First-principles data

monoclinic K2UTe3 (C2/m, #12) by r²SCAN+rVV10 -> E_hull 0.0 meV/atom, E_coh 3.79 eV atom⁻¹, theoretical density 5.18 g/cc, ΔEf with SOC -1.228 eV atom⁻¹
GaAl2Te3 (C2/m) by r²SCAN+rVV10 -> E_hull 0.0 meV/atom, E_coh 3.45 eV atom⁻¹, theoretical density 4.50 g/cc, ΔEf with SOC -0.432 eV atom⁻¹
Ba4Zn3F14 (P-62m) by r2SCAN meta-GGA -> E_hull 16 meV/atom, E_coh 4.69 eV atom⁻¹, theoretical density 5.19 g/cc
cubic ordered Cd0.75Zn0.25O (P-43m, #215) by r2SCAN meta-GGA -> E_hull 85 meV/atom, E_coh 3.27 eV atom⁻¹, theoretical density 6.45 g/cc
Ge4Te3S (P2/c) by r²SCAN+rVV10 -> E_hull 79 meV/atom, E_coh 3.40 eV atom⁻¹, theoretical density 5.70 g/cc, ΔEf with SOC -0.041 eV atom⁻¹
BaHBr (P4/nmm) by r²SCAN+rVV10 -> E_hull 0.0 meV/atom, E_coh 3.71 eV atom⁻¹, theoretical density 4.85 g/cc [experiment: density 4.69 g/cm³ (PbFCl type)]
ZnNi2F6 (P42/mnm) by r²SCAN+U -> E_hull 1 meV/atom, theoretical density 4.85 g/cc
orthorhombic RbCdCl3 (Pnma, #62) by r²SCAN+rVV10 -> E_hull 0.0 meV/atom, E_coh 3.05 eV atom⁻¹, theoretical density 3.80 g/cc